DFT results

transition-state theory on rev-vdW-DF2//r2SCAN+rVV10 predicts that the reaction O-H* + Hf(NMe2)4 → O-Hf(NMe2)3* + HNMe2 (Hf(NMe2)4 = tetrakis(dimethylamido)hafnium) at a full inhibitor layer of (dimethylamino)trimethylsilane (bound by SiMe3(NMe2) + H* → SiC3H9* + C2H7N; 3.1 per nm²) on hydroxylated monoclinic HfO2(-111), with 2.3 terminal OH and 2.3 bridging OH per nm² (1.31 nm² cell, gas at 10 Pa) (remark: not checked against measurements; from a constrained structure, not a true saddle; the final products' energy is unknown; with estimated vibrations) has a log₁₀ of the net reaction rate per surface site (s⁻¹) at 150 °C, side reactions ignored of -59.7, a log₁₀ of the net reaction rate per surface site (s⁻¹) at 250 °C, side reactions ignored of -49.9 and a log₁₀ of the net reaction rate per surface site (s⁻¹) at 350 °C, side reactions ignored of -43.3.